Calculated properties

With HSE06 hybrid DFT, we obtain for Mo5Ag3 (Cmm2) a theoretical E_g of 0.00 eV.
Calculations on Zr2V2B3 (C2/m) with r2SCAN meta-GGA yield a formation energy per atom of -0.38 eV per atom.
With AM05, we obtain for Fe2In3 (P-3m1) (+2% biaxial strain in the (0001) plane, other dimensions held) a density of states N(E) averaged over approximately E_F ± 0.2 eV of 0.515 states/eV per atom, a spin polarization ratio near the Fermi energy of -44.68 % and a maximum spin magnetic moment on a single atom of 2.291 Bohr magnetons.
With rev-vdW-DF2, we obtain for HfV2Se6 (C2/m) a formation energy per atom of -0.88 eV per atom.
Calculations on FeI3 (R-3) with rVV10 yield a maximum spin magnetic moment on a single atom of 0.938 Bohr magnetons.
Calculations on BeSe (P-3m1) with HSE06+BSE yield an E_b (lowest direct exciton) of 0.602 eV, a lowest optically allowed excitonic transition energy of 4.837 eV and a 589 nm refractive index with excitonic contributions included of 2.465.
With DFT (PBEsol), we obtain for FeMn4In5 (P4/mmm) a formation energy per atom of 0.25 eV per atom.
Calculations on Co4P4Se3S (R3) (+1% biaxial strain in the (11-20) plane) with r2SCAN meta-GGA yield an energy relative to the unstrained structure of 2.866 meV atom⁻¹ and a mean in-plane stress (negative in compression) of 3.320 GPa.